First-principles data

Task: estimate the MACE-MPA-0 (machine-learned potential) result for Ca6Pd2Ge [No. 189] (remark: without LO-TO splitting).
Answer: highest zone-center phonon 209 cm-1

Task: estimate the MACE-MPA-0 (machine-learned potential) result for Sc2ZnAl3 [P63/mmc] (remark: without LO-TO splitting).
Answer: highest zone-center phonon 403 cm-1

Task: estimate the GGA-PBEsol result for V3WRu2 [Cmmm] (remark: without LO-TO splitting).
Answer: highest zone-center phonon 307 cm-1

Q: What does GGA-PBEsol give for K2CuCoH6 [No. 164] (remark: without LO-TO splitting)?
A: The highest zone-center phonon is 1716 cm-1.